Pd9Si2(0 1 0) (space group Pnma)
functional: r²SCAN
surface energy: 1.50 J/m²

Ba2InTaO6 (space group Fm-3m)
functional: r2SCAN+rVV10
density: 7.80 g/cm³
energy above competing phases: -78 meV/atom
cohesive energy: 6.31 eV/atom

RbYTe2 (space group P63/mmc)
functional: the RPA on formation and cohesion (on r2SCAN's orbitals)
formation energy by the RPA: -1.655 eV per atom

Y12Co6Ag (space group Im-3)
functional: r²SCAN
volume: 24.0 Å³ per atom

zircon-type yttrium orthoarsenate (space group I4_1/amd)
functional: r²SCAN
computed band gap: 4.87 eV

Sr2GaSbO6 (space group I4/m)
functional: r²SCAN
volume: 12.2 Å³ per atom

Cu2Ga2TeS3 (space group C2)
functional: HSE
computed band gap: 1.81 eV

Mn2Fe3Ga3 (space group Cm)
functional: r²SCAN
formation energy: -0.11 eV per atom